First-principles data

crystal & functional & calculated least direct gap [eV] \\
\hline
wurtsalt ZnZrN2 & HSE06 & 3.94 \\